| crystal | space group | method | result | experiment |
|---|---|---|---|---|
| NbS2Br2 | C2/m, monoclinic | PBE+D3(BJ) | mean electronic dielectric constant ε_∞ 5.996; long-wavelength index of refraction (isotropic average) 2.449 | - |
| ferroelectric LiNbO3 | R3c, rhombohedral | PBE+D3(BJ) | mean electronic dielectric constant ε_∞ 5.401; long-wavelength index of refraction (isotropic average) 2.324; optical birefringence (extraordinary minus ordinary) -0.036 | electronic permittivity = 4.5 (single crystal, at 1060 nm, square of refractive index at 1.06 um), refractive index = 2.272 (single crystal, at 700 nm), size of the birefringence = 0.09 (single crystal, at 589 nm) |